{"formula": "InS", "case": "sheet, two layers, turned 180°, S over S", "xc": "PBE+D3(BJ)", "interlayer binding energy Eb of the two sheets [J/m2]": 0.180}
{"formula": "BN", "case": "sheet, two layers, parallel, N over B", "xc": "PBE+D2", "interlayer binding energy Eb of the two sheets [J/m2]": 0.422}
{"formula": "BiSbTe3", "case": "freestanding sheet, two layers, parallel, Te over Te", "xc": "PET-OMAD-S+D3(BJ) (machine-learned potential)", "interlayer binding energy Eb of the two sheets [J/m2]": 0.387}
{"formula": "SbBiSeTe2", "case": "freestanding sheet, two layers, turned 180°, Te over Se", "xc": "PBE+D3", "interlayer binding energy Eb of the two sheets [J/m2]": 0.342}
{"formula": "ScSbTe3", "case": "freestanding sheet, two layers, turned 180°, Te over Te", "xc": "PBE+D3(BJ)", "interlayer binding energy Eb of the two sheets [J/m2]": 0.265}
{"formula": "ordered AlSe0.5S0.5", "case": "freestanding sheet, two layers, parallel, Se over a hollow", "xc": "r2SCAN+D3(BJ)", "interlayer binding energy Eb of the two sheets [J/m2]": 0.237}
{"formula": "GaSe", "case": "freestanding sheet, two layers, parallel, Se over Se", "xc": "PET-OMat-S+D3(BJ) (machine-learned potential)", "interlayer binding energy Eb of the two sheets [J/m2]": 0.191}
{"formula": "MoSTe", "case": "freestanding sheet, two layers, turned 180°, Te over Mo", "xc": "LDA", "interlayer binding energy Eb of the two sheets [J/m2]": 0.359}
{"formula": "ordered In0.5Ga0.5S", "case": "freestanding sheet, two layers, parallel, S over a hollow", "xc": "PBE+D3", "interlayer binding energy Eb of the two sheets [J/m2]": 0.262}
{"formula": "WSSe", "case": "freestanding sheet, two layers, turned 180°, S over W", "xc": "SevenNet-0+D3(BJ) (machine-learned potential)", "interlayer binding energy Eb of the two sheets [J/m2]": 0.546}
{"formula": "InSe", "case": "freestanding sheet, two layers, parallel, Se over a hollow", "xc": "PBE+D3(BJ)", "interlayer binding energy Eb of the two sheets [J/m2]": 0.296}
{"formula": "GaInSTe", "case": "freestanding sheet, two layers, parallel, S over Ga", "xc": "PBE+D3(BJ)", "interlayer binding energy Eb of the two sheets [J/m2]": 0.301}